Computed values

Formula & Symmetry & Functional & Remark & Enthalpy of mixing ΔH$_{mix}$ from the Fm$\bar{3}$m end members Fr$_{2}$LuAgBr$_{6}$ and Fr$_{2}$LuAgI$_{6}$ [meV per atom] \\
\hline
Fr$_{2}$LuAgI$_{3}$Br$_{3}$ & Fmm2 & r²SCAN+SOC & doubtful: the cell and its end members may not have kept one structure & 7.564 \\
Fr$_{2}$LuAgI$_{2}$Br$_{4}$ & I4/mmm & r2SCAN & doubtful: the cell and its end members may not have kept one structure & 6.584 \\